{"formula": "wurtzite GaN", "sg": "P63mc", "case": "Al on Ga's site next to a vacancy of Ga, charge 0, spin 3/2, about Cs symmetry, nucleus: N with 3 Ga at 1.91 to 1.92 Å, 3.49 Å from the atom with the most spin", "xc": "HSE06", "nitrogen-14 hyperfine interaction tensor eigenvalue closest to zero [MHz]": 2.10, "nitrogen-14 hyperfine interaction tensor eigenvalue with the middle absolute value [MHz]": 2.11, "¹⁴N hyperfine A-tensor eigenvalue with the largest absolute value [MHz]": 33.8, "core contribution to A_iso(¹⁴N) [MHz]": -10.9}
{"formula": "gaseous Si(SiH3)Cl2", "case": "name: dichloro(silyl)silicon", "xc": "ωB97M-V//ωB97X-D3(BJ)", "energy of the optimised cation relative to the vertically ionised molecule [eV]": -0.98, "energy change on structural relaxation of the anion after vertical electron attachment [eV]": -0.82}
{"formula": "(2×1)-reconstructed Si(100) surface with each dimer atom capped by a single H", "case": "etch step (*Si)2(*SiH)Si(NH2) + HCl(g) → (*Si)2SiCl(NH2) + *SiH2 (HCl breaking the Si-Si dimer bond), 1.18 nm² cell", "xc": "r²SCAN+rVV10", "remark": "its k-points omit Γ, so the gap may be too wide", "energy of the highest occupied state of the initial slab, referenced to vacuum [eV]": -4.96, "E_LUMO (slab, before reaction, vs. vacuum) [eV]": -3.28}
{"formula": "beta′-AgZn", "xc": "HSE06", "remark": "not checked against measurements", "ballistic conductance per unit area across the (001) plane [×10¹⁵ S/m²]": 0.914, "ballistic conductance per unit area across the (110) plane [×10¹⁵ S/m²]": 0.895, "ballistic conductance per unit area across the (111) plane [×10¹⁵ S/m²]": 0.950, "average Sharvin conductance per unit area over all plane orientations [×10¹⁵ S/m²]": 0.917}
{"formula": "I atom transfer from adsorbed SiIN(CH₃)₂ to the Si-terminated NbSi₂(101̄2) surface, leaving SiN(CH₃)₂*", "xc": "harmonic transition-state theory on RPBE//rev-vdW-DF2", "log10(k1/s⁻¹), forward step, T = 200 °C": 10.5, "log10(k1/s⁻¹), forward step, T = 300 °C": 11.0, "log10(k1/s⁻¹), forward step, T = 400 °C": 11.3, "300 °C reverse rate constant per site at unit coverages, log10(k/s⁻¹)": 2.2}
{"formula": "Si(001)-(2×1) with spectator H adatoms and a single Sb atom buried directly below the reaction site", "case": "reaction SiH2Cl2(g) → SiH2Cl* + Cl* (dissociative adsorption) at the two atoms of one dimer (bare Si and bare Si), 2.36 nm² cell", "xc": "transition-state theory on HSE06-D3(BJ)//r²SCAN+rVV10", "remark": "r2SCAN+rVV10 missed its lab check on barriers", "log10 of the reaction rate per free site in s⁻¹ from the gas at 1 Torr and 400 °C": 2.1, "log10 of the reaction rate per free site in s⁻¹ from the gas at 1 Torr and 600 °C": 2.0, "log10 of the reaction rate per free site in s⁻¹ from the gas at 1 Torr and 800 °C": 1.9, "log10 of the reaction rate per free site in s⁻¹ from the gas at 1 Torr and 1000 °C": 2.0, "base-10 logarithm of the rate constant (s⁻¹) at 400 °C, with the adsorbed state as the initial state": 9.1, "base-10 logarithm of the rate constant (s⁻¹) at 600 °C, with the adsorbed state as the initial state": 9.7}
{"formula": "adsorbed C₂H₅ on the (110) surface of tungsten", "case": "1.14 nm² cell", "xc": "RPBE//rev-vdW-DF2", "ΔEf per adsorbate at 8.8 nm^-2 vs. CH₄(g) and H₂(g), mean [eV]": 2.41}
{"formula": "C11b WSi₂(110)/O/C11b WSi₂(110) junction with 15.5 O atoms/nm²", "case": "listed from the bottom up, close-packed rows parallel", "xc": "r²SCAN + Landauer transport", "remark": "this method missed its lab check on sharp joins of pure metals; an idealized interface; sensitive to the cell, as the crystal has few channels; a lower structure may exist", "specific resistance (resistance × area) [fΩ m²]": 93.5, "average electron reflection coefficient [%]": 92.3, "ballistic Landauer conductance per unit area [×10¹⁵ S/m²]": 0.009880}
{"formula": "adlayer of Me-amd on Co/Si-terminated CoSi(100)", "case": "1.17 nm² cell, Me-amd: N,N'-dimethylacetamidinate", "xc": "rev-vdW-DF2", "remark": "not checked against measurements; a forced packing, past saturation", "average formation energy ΔE_form per adsorbed species at 4.3 adsorbates/nm², with gaseous CH₄, NH₃ and H₂ as references [eV]": 3.47}
{"formula": "Y-substituted wurtzite Al₀.₇₅Sc₀.₂₅N (8.33% cation-site substitution)", "case": "(0001) film at +3% biaxial strain, one quasi-random Al32Sc12Y4N48 cell", "xc": "r²SCAN+rVV10", "CN_eff(N)": 3.7, "average first-shell bond length of N [angstrom]": 1.976}
{"formula": "Cu", "sg": "Fm-3m", "case": "Mg-O pair (Mg on Cu's site and interstitial O), 108-site supercell, 1.90 Å apart, sharing 4 host neighbours, O beside 5 Cu", "xc": "RPBE on rescaled r²SCAN geometries", "remark": "not checked against measurements", "E_bind (> 0 attractive, < 0 repulsive) [eV]": 0.731}
{"formula": "BH₃ on (CH₃)₃CN-precovered Mo(110) (2.9 (CH₃)₃CN/nm²)", "case": "1.75 nm² cell", "xc": "r²SCAN+rVV10//rev-vdW-DF2", "remark": "the same calculation in rev-vdW-DF2 missed its lab check on clean surfaces; the clean surface's cell may differ in width", "ΔE_ads relative to the clean surface (positive = weaker adsorption) [eV]": 0.07}
{"formula": "InGaZnO4", "sg": "P2/m", "case": "Hf on In's site next to a vacancy of In, Ga and Zn ordered in rows, charge -2, on the In site with 6 O at 2.15 to 2.21 Å and the In site with 6 O at 2.17 to 2.23 Å", "xc": "r²SCAN", "Bader effective charge of an individual O atom at a distance of 3.0 Å from the defect center [e]": -1.28, "mean Bader charge per atom for 2 O atoms lying 3.6 Å from the defect center [e]": -1.33, "mean Bader charge per atom for 2 O atoms lying 3.8 Å from the defect center [e]": -1.27, "Bader effective charge of an individual In atom at a distance of 4.2 Å from the defect center [e]": 1.94, "Bader effective charge of an individual In atom at a distance of 4.3 Å from the defect center [e]": 1.93, "Bader effective charge of an individual In atom at a distance of 4.8 Å from the defect center [e]": 1.93}
{"formula": "zinc oxide (ZnO)", "case": "oxygen vacancies, neutral, averaged over directions", "xc": "HSE06 (partly with r²SCAN force constants) + T-matrix and Boltzmann transport", "remark": "the same calculation in r2SCAN missed its lab check; a lower structure may have been missed; this charge state may not be the stable one", "lattice thermal conductivity at 300 K for a defect concentration of 1 × 10¹⁷ cm⁻³ [W m-1 K-1]": 54.1, "phonon thermal conductivity at 300 K and a defect density of 1 × 10¹⁸ cm⁻³ [W m-1 K-1]": 53.7, "κ_lat(300 K) at a defect concentration of 1×10¹⁹ cm⁻³ [W m-1 K-1]": 50.6, "κ_latt(300 K) at a defect concentration of 1×10²⁰ cm⁻³ [W m-1 K-1]": 36.8, "κL at 300 K with 1 × 10²¹ defects/cm³ [W m-1 K-1]": 17.0}
{"formula": "amorphous In₂O₃", "case": "In atom (bonded to 6 O at 2.04 to 2.41 Å), defect-free, quenched sample 1", "xc": "HSE06 on r²SCAN geometries", "remark": "such values missed their lab check, which had only other elements; a learned potential made the glass", "quadrupole coupling constant C_Q of ¹¹⁵In [MHz]": -296}
{"formula": "amorphous SiO2 with 4.1 OH per nm²", "case": "reaction O-H* + Ti(NMe2)4 → O-Ti(NMe2)3* + HNMe2 (Ti(NMe2)4 = tetrakis(dimethylamido)titanium) at a full inhibitor layer of acetic acid (bound by AcOH + OH* → C2H3O2* + H2O; 3.4 per nm²), less one molecule per cell,, 1.45 nm² cell", "xc": "r²SCAN+rVV10", "remark": "not checked against measurements; one patch of a glass that a learned potential made; the slab has a lower form", "ΔE, separated reactants → adsorbed products [eV]": -1.71}
{"formula": "gaseous SrI2", "case": "name: strontium diiodide", "xc": "ωB97M-V//ωB97X-D3(BJ)", "strontium 5s content of the orbital containing the added electron in the relaxed negative ion [%]": 70, "iodine 5p content of the orbital containing the added electron in the relaxed negative ion [%]": 5, "contribution from outside the free atoms' occupied shells to the extra electron's orbital in the optimised anion [%]": 22, "excess-electron orbital RMS radius (optimised anion) [angstrom]": 2.8}
{"formula": "m-zirconia", "case": "V_O-V_O pair, charge +1, spin 1/2, on the O site with 4 Zr at a mean 2.21 Å and the O site with 3 Zr at a mean 2.09 Å, about C1 symmetry, nucleus: Zr with 6 O at 2.03 to 2.26 Å, with the most spin", "xc": "HSE06", "remark": "not checked against measurements", "quadrupole interaction constant eQV_zz/h for zirconium-91 [MHz]": -54.8, "EFG asymmetry parameter η": 0.54}
{"formula": "amorphous Al₂O₃ with 7.2 OH/nm²", "case": "reaction HfCp2Me2 → Hf(C5H5)2Me* + Me* (HfCp2Me2 = bis(cyclopentadienyl)dimethylhafnium), 1.11 nm² cell, gas at 10 Pa", "xc": "transition-state theory on optB88-vdW//r²SCAN+rVV10", "remark": "r2SCAN+rVV10 missed its lab check on sticking probabilities; includes a surface proton's move; one patch of a glass that a learned potential made; other bonds change too; the product can fall back, so it assumes a further step that takes 1 s; the slab has a lower form; with estimated vibrations", "log10 of the site-normalized net reaction rate in s⁻¹ at 150 °C, with competing channels neglected": -5.7, "log10 of the site-normalized net reaction rate in s⁻¹ at 250 °C, with competing channels neglected": -5.1, "log10 of the site-normalized net reaction rate in s⁻¹ at 350 °C, with competing channels neglected": -4.8, "log10 of the site-normalized net reaction rate in s⁻¹ at 450 °C, with competing channels neglected": -5.1}
{"formula": "HF₂⁻-induced splitting of the Ti–O bond in a water-solvated titanium silicate cluster (Ti(OH)₃-OSi(OH)₃)", "case": "3 further explicit waters, etchant at 1 mol/L, a path on which the metal first binds the new group", "xc": "ωB97M-V/SMD//B3LYP-D4", "remark": "this method missed its lab check; the metal has fewer neighbors than in many solids, so may react far more easily than its film; the metal may hold too few waters; ωB97M-V's barriers on metals are below measured ones; forms with a further bridge, which can be much lower, were left out", "Gibbs free energy of activation ΔG‡ at 25 °C for the greatest climb from the reactants or any previously reached minimum [kJ/mol]": 55.5, "decadic logarithm of the Eyring–Polanyi rate per bond in s⁻¹ at 25 °C with etchant at 1 mol dm⁻³": 3.1}
{"formula": "c-[CCCCHCHCH] adsorbed on Al₃Ti(110) with Al termination", "xc": "r²SCAN+rVV10//rev-vdW-DF2", "remark": "the same calculation in rev-vdW-DF2 missed its lab check", "formation energy referenced to gas-phase CH₄ and H₂ [eV]": 8.58}
{"formula": "β-Si3N4(0001) with 6.0 NH2 and 6.0 NH per nm²", "case": "band of the wag of CH2 bonded to two C (one mode per cell) at the reacting site after the step N-H* + Si(nPr)Cl3 → N-Si(nPr)Cl2* + HCl, 1.5 nm² cell", "xc": "PBEsol", "remark": "such values missed their lab check in r2SCAN+rVV10; the product may have lower forms", "harmonic frequency [cm^-1]": 1307}
{"formula": "molybdenum phosphide (MoP)", "sg": "No. 187", "case": "solute Co atoms, rich limits set by the pure elements or spontaneous vacancies, ignoring other compounds", "xc": "RPBE on r²SCAN geometries", "remark": "the same calculation in r2SCAN missed its lab check; this route is in doubt", "equilibrium Ea for P-vacancy-assisted diffusion from the ground-state site, Mo-rich [eV]": 3.46, "equilibrium Ea for P-vacancy-assisted diffusion from the ground-state site, P-rich [eV]": 7.22}
{"formula": "gas-phase reaction HfCp2Cl2 + SiH(OSiH3)3 → Hf(Si(OSiH3)3)Cp2Cl + HCl", "case": "second reactant: a molecular model of a hydride; surface modeled: silica", "xc": "PW6B95-D3(BJ)//ωB97X-D3(BJ)", "remark": "not checked against measurements", "H(TS) − H(separated reactants) at 298 K on the singlet (S = 0) surface [kJ/mol]": 179.4}